Computed values

With PET-MAD-S 1.6 (machine-learned potential), we obtain for spinel cadmium indate (space group Fd-3m, #227) ((001) biaxial strain, ε = -0.75%) a total energy per atom referenced to zero strain of 0.665 meV atom⁻¹ and a mean in-plane normal stress in the tension-positive convention of -0.999 GPa. Calculations on rutile tungsten dioxide with GGA-PBEsol yield a density of electronic states g(E) within roughly 0.2 eV on either side of the Fermi level of 0.243 states/eV per atom, a Hill-averaged shear modulus G_H of 158.2 GPa, an E_Hill of 406.2 GPa, an elastic stiffness constant C11 of 457.0 GPa, an elastic stiffness constant C12 of 346.9 GPa and an elastic stiffness constant C13 of 169.3 GPa. Experimentally, GaAs0.5Sb0.5 (alloy, F-43m) has a band gap of 0.81 eV. Calculations on Ga2SbAs (space group Pmn21) with r²SCAN+rVV10 yield a calculated band gap E_g of 0.38 eV. Calculations on B3NP2 (space group P3m1, #156) (uniaxial strain ∥ [11-20]: +1.5%) with PET-OMAD-S (machine-learned potential) yield a total energy per atom referenced to zero strain of 1.921 meV atom⁻¹ and a uniaxial normal stress (compression negative) of 4.311 GPa. With SevenNet-0 (machine-learned potential), we obtain for Y4AlN5 (space group I4/mmm) an elastic stiffness constant C44 of 94.83 GPa, a Poisson's ratio (Voigt–Reuss–Hill average) of 0.254, an aggregate compressional wave velocity V_P of 7.255 km s⁻¹, a transverse wave speed c_T in a polycrystalline solid of 4.164 km s⁻¹ and a Debye temperature from elastic constants of 574.4 K. Calculations on Zn2In2O5 (space group P6_3/mmc, #194) with GGA-PBEsol yield a harmonic mean of the directional hole effective masses of 2.374 mₑ. Calculations on ordered Hf0.5Zr0.5N (space group P4/mmm, #123) (pressurized to 9 GPa) with GGA-PBEsol yield a density of electronic states g(E) within roughly 0.2 eV on either side of the Fermi level of 0.296 states/eV per atom and a ⟨v_F⟩ of 10.41 10⁵ m/s. With MACE-MPA-0 (machine-learned potential), we obtain for Ca4CSI2 (space group C2/m, #12) a bulk elastic modulus of 38 GPa. With HSE06@PBE, we obtain for HfZr2SiO8 (space group Pmmm) a calculated band gap E_g of 3.56 eV. Calculations on a sheet of GaTe (+1.5% biaxial strain in its plane) with GGA-PBE yield an ionization energy of 5.27 eV. With optB88-vdW, we obtain for Hf2W2N5 (space group C2/m, #12) (+4.5% biaxial strain parallel to (001), zero out-of-plane strain) a density of electronic states g(E) within roughly 0.2 eV on either side of the Fermi level of 0.246 states/eV per atom. Calculations on Mg3Zn2CdS3Se3 (space group P31m, #157) with r²SCAN+D4 yield a conduction-band effective mass of 0.18 mₑ.